Calculated properties

We ran r2SCAN+rVV10 on MgAl2TeSe3 in R3m and found that its net magnetic moment is 0.00 μB/atom.